Computed values

(10-11)-oriented titanium monoxide surface in P-62m, 7.1 Å film / PBEsol / specific surface energy 1.8 J/m^2
cobalt aluminate in Fd-3m, neutral cobalt antisite on the aluminum site, 28-atom cell / PBEsol / net magnetic moment of the simulation cell (spin only) 0.001 Bohr magnetons / maximum spin magnetic moment on a single atom 2.494 Bohr magnetons